With PBEsol ΔSCF on r²SCAN+rVV10 geometries, we obtain for a surface Ru atom (bonded to H and 9 Ru; 1.2 Å below the adsorbate-free surface's top heavy atom; one of 2 alike) beside reacted SiH3Cl (split into ClHSi (on O and Ru) and 2 × H (on Ru)) on Ru(0001), with a quarter layer of O in hcp hollows (2×2) (coverage 0.99 per nm²) (remark: its lab check passed, but had no case like this; other products may be lower) an E<sub>B</sub>(Ru 3d5/2) (E<sub>F</sub> = 0, calibrated to one experimental line) of 279.57 eV and a Ru 3d5/2 chemical shift referenced to the substrate's own Ru 3d5/2 line of -0.42 eV.